Computed values

InGaPSb (Pmm2), neutral Li_i center, 32-atom supercell, referenced to the pure elements by r²SCAN => formation energy -0.21 eV
NbWMo2S8 (Pmm2), neutral Li interstitial, 24-atom cell, from the pure elements by MACE-MPA-0 (machine-learned potential) (remark: doubtful: it includes the strain energy of another functional's geometry) => formation energy -1.92 eV
Hf2GeSiTe2 (P-4m2), neutral O_i center, 24-atom supercell, referenced to the pure elements by r²SCAN (remark: doubtful: it relaxed to a cell whose proportions differ from the given one's by over 8%) => formation energy -2.55 eV
ordered Si0.5Ge0.125Sn0.375 (P2), neutral V_Si center (site 2 of 3), 32-atom supercell, referenced to the pure elements by r²SCAN => formation energy 1.84 eV
ordered Ta0.5Nb0.5N (Pmm2), neutral Nb_Ta center (site 2 of 2), 24-atom supercell, referenced to the pure elements by PBE (remark: doubtful: it includes the strain energy of another functional's geometry) => formation energy -0.02 eV
Ag2PdO2 (Immm), neutral Ag_Pd center, 35-atom supercell, referenced to the pure elements by PET-OMAD-S (machine-learned potential) => formation energy 0.53 eV
LaAlSi (I41md), neutral Si-on-Al antisite, 30-atom cell, from the pure elements by PBE => formation energy 0.24 eV
SnGeSi2O8 (Cmm2), neutral O vacancy (next to 1 Ge, 1 O, 1 Si and 1 Sn), 24-atom cell, from the pure elements by r²SCAN (remark: doubtful: it includes the strain energy of another functional's geometry) => formation energy 4.42 eV
Li2ClBr (P3m1), neutral Li interstitial, 36-atom cell, from the pure elements by PBEsol => formation energy 1.69 eV
Al5PSbAs3 (P1), neutral Al vacancy (next to 2 As and 2 Sb), 30-atom cell, from the pure elements by PBE (remark: doubtful: it includes the strain energy of another functional's geometry) => formation energy 2.45 eV
Sn4As3 (R-3m), neutral V_Sn center (3-fold site), 28-site supercell, μ_Sn at the Sn-rich limit by PBEsol => formation energy 1.09 eV
Nb2MoSi6 (C222), neutral V_Nb center, 36-atom supercell, referenced to the pure elements by optB88-vdW (remark: doubtful: it includes the strain energy of another functional's geometry) => formation energy 3.03 eV
ordered In0.5Al0.5Sb (P-4m2), neutral V_In center, 32-atom supercell, referenced to the pure elements by PBEsol => formation energy 2.43 eV
KCrO2 (C2/m), neutral H_i center, 32-atom supercell, referenced to the pure elements by PBEsol (remark: doubtful: it includes the strain energy of another functional's geometry) => formation energy 1.96 eV
Sc4AlInN6 (Cmmm), neutral V_N center (site 2 of 4), 24-atom supercell, referenced to the pure elements by WC (remark: doubtful: it includes the strain energy of another functional's geometry) => formation energy 1.86 eV
VIr3 (I4/mmm), neutral Vac_Ir center (site 1 of 2), 32-site supercell, μ_Ir at the Ir-rich limit by SevenNet-0 (machine-learned potential) => formation energy 2.20 eV
Sc2TiSiO7 (Cm), neutral V_O center (site 3 of 5), 33-atom supercell, referenced to the pure elements by LDA (remark: doubtful: it includes the strain energy of another functional's geometry) => formation energy 6.26 eV
CuInSn2P4 (I-4), neutral V_In center, 32-atom supercell, referenced to the pure elements by PET-OMat-S+D3(BJ) (machine-learned potential) => formation energy 2.91 eV
Ba2ScTaO6 (P4/mmm), neutral V_Ba center, 30-atom supercell, referenced to the pure elements by PBEsol (remark: doubtful) => formation energy 8.54 eV
ordered Ta0.5Nb0.5C (R-3m), neutral Nb_Ta center, 28-atom supercell, referenced to the pure elements by PET-OMAD-S (machine-learned potential) => formation energy 0.13 eV
Ta2W2MoN5 (P3m1), neutral N vacancy (site 4 of 5), 40-atom cell, from the pure elements by PBEsol => formation energy 2.02 eV
In2GaSb3 (P3m1), neutral Ga_In center (site 1 of 2), 24-atom supercell, referenced to the pure elements by PET-OMat-S (machine-learned potential) => formation energy -0.03 eV
Ga2AlPAs2 (Imm2), neutral V_P center, 30-atom supercell, referenced to the pure elements by PBE => formation energy 3.59 eV
Hf2CN (P-3m1), neutral Hf vacancy, 36-atom cell, from the pure elements by r²SCAN+SOC (remark: doubtful: it includes the strain energy of another functional's geometry) => formation energy 6.06 eV
In2PSb (P3m1), neutral P vacancy, 36-atom cell, from the pure elements by PET-OMat-S (machine-learned potential) => formation energy 1.75 eV
TaGe2 (P3212), neutral Ta_Ge center, 27-site supercell, μ_Ge at the Ge-rich limit by PBE (remark: doubtful: it includes the strain energy of another functional's geometry) => formation energy 1.85 eV
BaSrGe2O6 (P4/mmm), neutral Sr-on-Ba antisite, 40-atom cell, from the pure elements by PBEsol => formation energy -0.58 eV
Pt7PdGeSi7 (Pm), neutral V_Pt center (site 1 of 7), 32-atom supercell, referenced to the pure elements by PBEsol => formation energy 2.08 eV
AlF3 (Pm-3m), neutral Li interstitial, 32-atom cell, F-rich by revPBE (remark: doubtful: it includes the strain energy of another functional's geometry) => formation energy 2.69 eV
Ti2VPt (Fm-3m), neutral Vac_Pt center, 32-atom supercell, referenced to the pure elements by PBEsol => formation energy 4.68 eV
CdHg2S3 (P3m1), neutral S_i center, 24-atom supercell, referenced to the pure elements by revPBE (remark: doubtful: it includes the strain energy of another functional's geometry) => formation energy 2.01 eV
Ga4TeSeS2 (P3m1), neutral S vacancy (site 1 of 2), 32-atom cell, from the pure elements by LDA (remark: doubtful: it includes the strain energy of another functional's geometry) => formation energy 3.54 eV